Calculated properties

Q: What does HISS give for an O vacancy near the Al2O3/As-terminated In0.5Ga0.5As(001) interface (5.2 Å into amorphous Al2O3 from interface 1, the upper As-terminated In0.5Ga0.5As(001) face against Al2O3) (remark: one site in one model; one charge is only metastable; the glass itself may hold the carrier; a lower structure may be missing; the same calculation in HSE06 missed its lab check)?
A: The (+2/+1) charge transition level above the VBM of In0.5Ga0.5As is 1.17 eV and the (+2/0) charge transition level above the VBM of In0.5Ga0.5As is 1.10 eV.

Q: What does TASK give for Ga vacancy near the pseudomorphic In0.5Ga0.5As/InP(001) interface (2.3 Å inside the In0.5Ga0.5As layer from interface no. 1, 4-fold As coordination) (remark: one site in one model; one charge is only metastable; the defect moves or rebonds away from this site; the same calculation in HSE06 missed its lab check)?
A: The (+3/+2) charge transition level above the VBM of In0.5Ga0.5As is -0.05 eV.

Q: What does r2SCAN give for a vacant As site close to the coherent, pseudomorphic In0.5Al0.5As/In0.5Ga0.5As(001) interface (9.5 Å into In0.5Ga0.5As from interface 2, local environment 2 Ga + 2 In) (remark: one site in one model; one charge is only metastable; the defect moves or rebonds away from this site; not converged with the cell's size; the same calculation in HSE06 missed its lab check)?
A: The (-1/-3) charge transition level above the VBM of In0.5Ga0.5As is 0.81 eV and the (-2/-3) charge transition level above the VBM of In0.5Ga0.5As is 0.75 eV.